orthorhombic copper silicide Cu5Si (Amm2, #38) by r²SCAN -> absorptive part of the interband relative permittivity at 0.5 eV 90, absorptive part of the interband relative permittivity at 0.75 eV 52, absorptive part of the interband relative permittivity at 1 eV 41, absorptive part of the interband relative permittivity at 1.25 eV 29, absorptive part of the interband relative permittivity at 1.5 eV 28, absorptive part of the interband relative permittivity at 2 eV 17